First-principles data

Calculations on rubidium calcium rhodium hydride (RbCaRhH6) [F-43m] with r²SCAN yield a differential Raman cross-section per unit volume of the most intense peak between 1800 and 2800 cm⁻¹ of 469.5 10⁻⁹ per cm and steradian. With r²SCAN, we obtain for calcium osmium hydride (Ca2OsH6) [Fm-3m] a differential Raman cross-section per unit volume of the most intense peak between 1800 and 2800 cm⁻¹ of 427.5 10⁻⁹ per cm and steradian. With r²SCAN, we obtain for Mg2RuH6 [R-3] a differential Raman cross-section per unit volume of the most intense peak between 1800 and 2800 cm⁻¹ of 1263.8 10⁻⁹ per cm and steradian.